According to r2SCAN+rVV10, Mo2S2Se4Ta [No. 160] has a site moments (Ta) of 0.26 μB.